Simulation summary

formula; case; functional; remark; maximum C-F bond length within the adsorbate [Å]
Rh(hfac)(CO)2 adsorbed on Rh(111) precovered with 7.6 O per nm²; 1.57 nm² cell, hfac: hexafluoroacetylacetonate; rev-vdW-DF2; "the layer rearranges into a higher form than its reference, and a lower one may exist; the layer has a lower arrangement that the search missed; the search may have missed a lower arrangement of the layer"; 1.36